formula & symmetry & theory & result \\
\hline
BiTeSe & C2/m & r2SCAN & total magnetic moment per atom 0.00 Bohr magnetons per atom \\
PbTcO3 & Fd-3m & r2SCAN & ΔE$_f$ -1.49 eV/atom \\